| Formula | Symmetry | System | Theory | Remark | Result |
|---|---|---|---|---|---|
| tetragonal BaYMn4P4 | P4/mmm | neutral Mn-site vacancy, 40-atom host supercell | HSEsol | - | density of electronic states g(E) within roughly 0.4 eV on either side of the Fermi level 0.353 states/eV per atom; near-E_F spin polarization -8.22 %; net spin magnetic moment per cell 53.42 μ_B; maximum site-projected spin moment 3.667 μ_B |
| AuAg2SiSe4 | I-42m | Al substituting for Si, 1 in 4 | r2SCAN | - | density of electronic states g(E) within roughly 0.4 eV on either side of the Fermi level 0.495 states/eV per atom |
| orthorhombic ordered Sr1.5Ca0.5ScAg4Ge3 | Fmm2 | - | r2SCAN | - | density of electronic states g(E) within roughly 0.4 eV on either side of the Fermi level 0.427 states/eV per atom; excess enthalpy over a mechanical mixture of P-4m2 Ca2ScAg4Ge3 and P-4m2 Sr2ScAg4Ge3 2.153 meV atom⁻¹ |
| Fe2TlS2 | I4/mmm | - | r²SCAN+SOC | - | density of electronic states g(E) within roughly 0.4 eV on either side of the Fermi level 0.467 states/eV per atom |
| orthorhombic Ta5Al3 | Fmmm | - | HSE06 | - | density of electronic states g(E) within roughly 0.4 eV on either side of the Fermi level 0.385 states/eV per atom |
| Fe4Pt3Pd | P-1 | - | PBEsol | - | density of electronic states g(E) within roughly 0.4 eV on either side of the Fermi level 0.765 states/eV per atom; near-E_F spin polarization -33.83 %; maximum site-projected spin moment 2.935 μ_B |
| tetragonal Mg2TiPd9 | P4/mmm | - | r²SCAN+D3(BJ) | - | density of electronic states g(E) within roughly 0.4 eV on either side of the Fermi level 0.786 states/eV per atom |
| orthorhombic Fr2CrSe2 | Ibam | Li-for-Cr substitution, sublattice concentration 1/6 | PBEsol | - | density of electronic states g(E) within roughly 0.4 eV on either side of the Fermi level 0.428 states/eV per atom; near-E_F spin polarization 99.70 %; net spin magnetic moment per cell 19 μ_B; maximum site-projected spin moment 3.397 μ_B |
| D022 NbAl3 | - | La-for-Nb substitution, sublattice concentration 1/9 | r²SCAN+SOC | - | density of electronic states g(E) within roughly 0.4 eV on either side of the Fermi level 0.215 states/eV per atom |
| cubic NbMo15 | Pm-3m | neutral Mo-site vacancy (site 4 of 4), 32-atom host supercell | BEEF-vdW | - | density of electronic states g(E) within roughly 0.4 eV on either side of the Fermi level 0.636 states/eV per atom |
| Fe2Pd6Au | Fmmm | - | MS1 | - | density of electronic states g(E) within roughly 0.4 eV on either side of the Fermi level 0.666 states/eV per atom; near-E_F spin polarization -44.97 %; maximum site-projected spin moment 3.397 μ_B |
| cubic MnNiSn | F-43m | - | BLYP | - | density of electronic states g(E) within roughly 0.4 eV on either side of the Fermi level 0.568 states/eV per atom; near-E_F spin polarization 14.24 %; maximum site-projected spin moment 3.155 μ_B |
| orthorhombic Y2Ir4RhB4 | Fmmm | C-for-B substitution, C doping level: 8.33% | PBEsol | doubtful: the average over energy may be far from the value at the Fermi level itself, and can even change the other way | density of electronic states g(E) within roughly 0.4 eV on either side of the Fermi level 0.295 states/eV per atom |
| orthorhombic Sr2Zn4In3Ge | C222 | - | EV93 | - | density of electronic states g(E) within roughly 0.4 eV on either side of the Fermi level 0.380 states/eV per atom |
| ZrAuGe2 | P4/nmm | - | AM05 | - | density of electronic states g(E) within roughly 0.4 eV on either side of the Fermi level 0.454 states/eV per atom |
| CoAg2Cu2 | Fmmm | - | TM | - | density of electronic states g(E) within roughly 0.4 eV on either side of the Fermi level 0.509 states/eV per atom; near-E_F spin polarization -41.85 %; maximum site-projected spin moment 1.580 μ_B |
| tetragonal Hf4AlP | P4/mcc | - | MVS | - | density of electronic states g(E) within roughly 0.4 eV on either side of the Fermi level 0.493 states/eV per atom |
| triclinic MgCu2Zn10 | P-1 | Pt-for-Cu substitution (site 2 of 2), sublattice concentration 1/4 | PBEsol | - | density of electronic states g(E) within roughly 0.4 eV on either side of the Fermi level 0.274 states/eV per atom |
| tetragonal Ca2Ir2O7 | I41/amd | N-for-O substitution (next to 2 Ir), sublattice concentration 1/28 | HSE06 | - | density of electronic states g(E) within roughly 0.4 eV on either side of the Fermi level 0.269 states/eV per atom |
| tetragonal Co2ZrSi2 | I4/mmm | Au-for-Co substitution, sublattice concentration 1/10 | AM05 | - | density of electronic states g(E) within roughly 0.4 eV on either side of the Fermi level 0.621 states/eV per atom |
| Nb8RuAl3C4 | Imm2 | Ta substituting for Nb (site 3 of 4), 6.25% Ta | r2SCAN | - | density of electronic states g(E) within roughly 0.4 eV on either side of the Fermi level 0.389 states/eV per atom |
| quadruple perovskite CaCu3Mn4O12 | Im-3 | Fe-for-Mn substitution, Fe doping level: 25% | PBEsol | doubtful: the moment doesn't fit the electron count, so bands are partly filled on this k-mesh | density of electronic states g(E) within roughly 0.4 eV on either side of the Fermi level 0.333 states/eV per atom; near-E_F spin polarization -23.46 %; net spin magnetic moment per cell 8.169 μ_B; maximum site-projected spin moment 2.199 μ_B |
| La3Pd | Cmcm | (110) surface, 7.3 Å film | r²SCAN+SOC | - | density of electronic states g(E) within roughly 0.4 eV on either side of the Fermi level 1.401 states/eV per atom |
| cubic PdSe2 | - | Ni-for-Pd substitution, sublattice concentration 1/8 | r2SCAN | - | density of electronic states g(E) within roughly 0.4 eV on either side of the Fermi level 0.569 states/eV per atom |